Simulation summary

According to DFT (r2SCAN), BaAlGe$_5$O$_2$N$_7$ (space group P1) has a shear modulus of 67 GPa and a Young's modulus of 167 GPa.

At the r2SCAN+rVV10 level, cubic CdTe shows a shear modulus of 13.6 GPa and a Young's modulus of 36.9 GPa. Experimentally, it has a shear modulus of 14 GPa (polycrystal, 298 K) and a Young's modulus of 37 GPa (zincblende).

According to DFT (r2SCAN), V$_3$W$_2$ (space group P4$_2$/mnm) has a shear modulus of 94 GPa and a Young's modulus of 251 GPa.

According to r2SCAN+U+rVV10, K$_2$Cu(SeO$_4$)$_2$·6H$_2$O Tutton's salt has a shear modulus of 11 GPa and a Young's modulus of 28 GPa.

According to DFT (r2SCAN), Ba$_2$O(OH)$_2$ (space group C2/m) has a shear modulus of 23 GPa and a Young's modulus of 61 GPa.

At the DFT (r2SCAN) level, Cr$_4$Al (space group R$\bar{3}$m) shows a shear modulus of 124 GPa and a Young's modulus of 273 GPa.

At the r2SCAN+U+rVV10 level, CaV$_2$O$_5$ (space group Pmmn) shows a shear modulus of 50 GPa and a Young's modulus of 125 GPa.

According to DFT (r2SCAN), GaAlAsP (space group Cc) has a shear modulus of 50 GPa and a Young's modulus of 125 GPa.

At the DFT (r2SCAN) level, Ti$_3$WMo$_2$B$_4$ (space group Amm2) shows a shear modulus of 189 GPa and a Young's modulus of 455 GPa.

According to r2SCAN+rVV10, cubic ScF$_3$ has a shear modulus of 44 GPa and a Young's modulus of 115 GPa.

According to DFT (r2SCAN), Ni$_6$AlGe (space group Fm$\bar{3}$m) has a shear modulus of 101 GPa and a Young's modulus of 261 GPa.

At the r2SCAN+rVV10 level, Ge$_2$TeSe (space group R$\bar{3}$m) shows a shear modulus of 49 GPa and a Young's modulus of 114 GPa.

According to r2SCAN+U, AlVO3 (space group R-3) has a shear modulus of 115 GPa and a Young's modulus of 297 GPa.

At the DFT (r2SCAN) level, ZrTi$_3$As$_2$ (space group I4mm) shows a shear modulus of 71 GPa and a Young's modulus of 182 GPa.

At the DFT (r2SCAN) level, Y12Co6Ag (space group Im-3) shows a shear modulus of 24 GPa and a Young's modulus of 61 GPa.

At the r2SCAN+rVV10 level, Be2Si2AsP3 (space group C2) shows a shear modulus of 73 GPa and a Young's modulus of 176 GPa.